According to transition-state theory on optB88-vdW//r2SCAN+rVV10, (cyclopentadienyl)tris(dimethylamido)hafnium adsorbed on a full inhibitor layer of isopropanol (bound by iPrOH → C3H7O* + ½ H2; 3.4 per nm²) on clean Cu(111) (1.48 nm² cell) (remark: not checked against measurements; with estimated vibrations) has a log10 of the rate constant of molecular desorption in s⁻¹ (150 °C) of 10.1, a log10 of the rate constant of molecular desorption in s⁻¹ (250 °C) of 11.9 and a log10 of the rate constant of molecular desorption in s⁻¹ (350 °C) of 13.0. At the transition-state theory on r2SCAN+rVV10 level, Hf(NO3)4 adsorbed on a full inhibitor layer of aniline (bound by aniline + OH* → C6H6N* + H2O; 4.2 per nm²) on amorphous HfO$_2$ surface bearing 6.7 OH groups per nm² (1.19 nm² cell) (remark: not checked against measurements; one patch of a glass that a learned potential made; with estimated vibrations) shows a log10 of the rate constant of molecular desorption in s⁻¹ (150 °C) of 12.9. According to transition-state theory on rev-vdW-DF2//r2SCAN+rVV10, methoxo(methyl)bis(methylcyclopentadienyl)hafnium adsorbed on α-cristobalite SiO$_2$(101) surface with 4.9 Cl atoms per nm² (1.63 nm² cell) (remark: not checked against measurements) has a log10 of the rate constant of molecular desorption in s⁻¹ (150 °C) of 12.7. At the transition-state theory on rev-vdW-DF2//r2SCAN+rVV10 level, Mo(CO)6 adsorbed on a full inhibitor layer of ethanol (bound by EtOH → C2H5O* + ½ H2; 6.7 per nm²), less one molecule per cell, on bare TiN(100) (1.78 nm² cell) (remark: not checked against measurements; with estimated vibrations) shows a log10 of the rate constant of molecular desorption in s⁻¹ (150 °C) of 12.4.